{"formula": "(0 1 0) In3AsSb2 surface", "sg": "Imm2", "case": "film thickness 6.8 Å", "xc": "r2SCAN meta-GGA", "VBM depth below vacuum [eV]": 5.0}
{"formula": "(0001) corundum-type indium oxide surface", "case": "film thickness 4.9 Å", "observed": "In2O3 (Ia-3): ionisation energy = 8.15 eV", "xc": "HSE06@PBE", "VBM depth below vacuum [eV]": 6.8}